Formula	Case	Functional	Remark	Result
the gas-phase reaction WCl5(NHMe2) → WCl5 + HNMe2	-	a collision-limit estimate on ωB97M-V//PBE0-D3(BJ)	not checked against measurements; spin-orbit coupling is treated only roughly	log10 k$_{∞}$ (s⁻¹), upper bound, 200 °C 4.4; log10 k$_{∞}$ (s⁻¹), upper bound, 300 °C 6.9; log10 k$_{∞}$ (s⁻¹), upper bound, 400 °C 8.5
gas-phase reaction In(OMe)3 → In(OMe)2 + OMe	-	a collision-limit estimate on ωB97M-V//PBE0-D3(BJ)	not checked against measurements	log10 k$_{∞}$ (s⁻¹), upper bound, 200 °C -11.5; log10 k$_{∞}$ (s⁻¹), upper bound, 300 °C -6.2; log10 k$_{∞}$ (s⁻¹), upper bound, 400 °C -2.5
gas-phase reaction GaFCl2 → GaCl2 + F	-	a collision-limit estimate on ωB97M-V//PBE0-D3(BJ)	not checked against measurements	log10 k$_{∞}$ (s⁻¹), upper bound, 200 °C -38.1; log10 k$_{∞}$ (s⁻¹), upper bound, 300 °C -28.5; log10 k$_{∞}$ (s⁻¹), upper bound, 400 °C -21.7
gas-phase reaction SiH(NMe2)3 → SiH(NMe2)2 + NMe2	-	a collision-limit estimate on CCSD(T)//PBE0-D3(BJ)	not checked against measurements	log10 k$_{∞}$ (s⁻¹), upper bound, 200 °C -24.3; log10 k$_{∞}$ (s⁻¹), upper bound, 300 °C -16.5; log10 k$_{∞}$ (s⁻¹), upper bound, 400 °C -11.0
gas-phase reaction GaF3(AsH3) → GaF3 + AsH3	-	a collision-limit estimate on r2SCAN-D4//PBE0-D3(BJ)	not checked against measurements	log10 k$_{∞}$ (s⁻¹), upper bound, 200 °C 8.7; log10 k$_{∞}$ (s⁻¹), upper bound, 300 °C 10.1; log10 k$_{∞}$ (s⁻¹), upper bound, 400 °C 11.1
the gas-phase reaction SiMe3(OH) → SiMe3 + OH	-	a collision-limit estimate on ωB97M-V//PBE0-D3(BJ)	not checked against measurements	log10 k$_{∞}$ (s⁻¹), upper bound, 200 °C -42.9; log10 k$_{∞}$ (s⁻¹), upper bound, 300 °C -32.3; log10 k$_{∞}$ (s⁻¹), upper bound, 400 °C -24.9
the gas-phase reaction InCl(NMe2)2 → In(NMe2)2 + Cl	-	a collision-limit estimate on ωB97M(2)//PBE0-D3(BJ)	not checked against measurements; a structure keeps a stray imaginary mode	log10 k$_{∞}$ (s⁻¹), upper bound, 200 °C -26.8; log10 k$_{∞}$ (s⁻¹), upper bound, 300 °C -19.1; log10 k$_{∞}$ (s⁻¹), upper bound, 400 °C -13.7
gas-phase reaction Ca(guan)2 → Ca(guan) + guan	guan: N,N'-diisopropyl-2-dimethylamidoguanidinato	a collision-limit estimate on r2SCAN-D4//PBE0-D3(BJ)	not checked against measurements	log10 k$_{∞}$ (s⁻¹), upper bound, 200 °C -22.5; log10 k$_{∞}$ (s⁻¹), upper bound, 300 °C -14.8; log10 k$_{∞}$ (s⁻¹), upper bound, 400 °C -9.4
gas-phase reaction Al(GeH3)Cl2 → AlCl2 + GeH3	-	a collision-limit estimate on CCSD(T)//PBE0-D3(BJ)	not checked against measurements	log10 k$_{∞}$ (s⁻¹), upper bound, 200 °C -15.0; log10 k$_{∞}$ (s⁻¹), upper bound, 300 °C -9.4; log10 k$_{∞}$ (s⁻¹), upper bound, 400 °C -5.5
gas-phase reaction MoEtCl5 → MoCl5 + Et	-	a collision-limit estimate on ωB97M(2)//PBE0-D3(BJ)	not checked against measurements	log10 k$_{∞}$ (s⁻¹), upper bound, 200 °C 12.4
gas-phase reaction Zr(NHMe)(NMe2)3 → Zr(NMe2)3 + NHMe	-	a collision-limit estimate on r2SCAN-D4//PBE0-D3(BJ)	not checked against measurements	log10 k$_{∞}$ (s⁻¹), upper bound, 200 °C -21.2; log10 k$_{∞}$ (s⁻¹), upper bound, 300 °C -14.3; log10 k$_{∞}$ (s⁻¹), upper bound, 400 °C -9.4
gas-phase reaction Si(SiH3)Cl3 → SiCl3 + SiH3	-	a collision-limit estimate on ωB97M(2)//PBE0-D3(BJ)	not checked against measurements	log10 k$_{∞}$ (s⁻¹), upper bound, 200 °C -17.5; log10 k$_{∞}$ (s⁻¹), upper bound, 300 °C -11.3; log10 k$_{∞}$ (s⁻¹), upper bound, 400 °C -6.9
gas-phase reaction MoF4Cl → MoF4 + Cl	-	a collision-limit estimate on ωB97M(2)//PBE0-D3(BJ)	not checked against measurements	log10 k$_{∞}$ (s⁻¹), upper bound, 200 °C -12.3; log10 k$_{∞}$ (s⁻¹), upper bound, 300 °C -7.2; log10 k$_{∞}$ (s⁻¹), upper bound, 400 °C -3.7
gas-phase reaction MoF5(OEt) → MoF5 + OEt	-	a collision-limit estimate on ωB97M(2)//PBE0-D3(BJ)	not checked against measurements	log10 k$_{∞}$ (s⁻¹), upper bound, 200 °C -10.5; log10 k$_{∞}$ (s⁻¹), upper bound, 300 °C -5.1; log10 k$_{∞}$ (s⁻¹), upper bound, 400 °C -1.4
gas-phase reaction Nb(NtBu)I3 → Nb(NtBu)I2 + I	-	a collision-limit estimate on CCSD(T)//PBE0-D3(BJ)	not checked against measurements	log10 k$_{∞}$ (s⁻¹), upper bound, 200 °C -15.7; log10 k$_{∞}$ (s⁻¹), upper bound, 300 °C -9.7; log10 k$_{∞}$ (s⁻¹), upper bound, 400 °C -5.5
gas-phase reaction Cr(CO)5(PH3) → Cr(CO)4(PH3) + CO	-	a collision-limit estimate on ωB97M(2)//PBE0-D3(BJ)	not checked against measurements	log10 k$_{∞}$ (s⁻¹), upper bound, 200 °C -2.0; log10 k$_{∞}$ (s⁻¹), upper bound, 300 °C 1.7; log10 k$_{∞}$ (s⁻¹), upper bound, 400 °C 4.2